Formula	System	Method	Total magnetic moment per atom [μ_B/atom]
chromium ditelluride	atomically thin sheet	LDA	0.77